AlCl3 adsorbed on fluorinated anatase TiO2(001), with 4.7 terminal F per nm² (coverage 0.78 per nm², intact) was studied in RPBE-D3//r²SCAN+rVV10 (remark: not checked against measurements; the real surface's reconstruction is left out; counts from the monomer, though the vapour can be largely dimers), where its binding energy to the surface (negative if bound) equals -0.95 eV.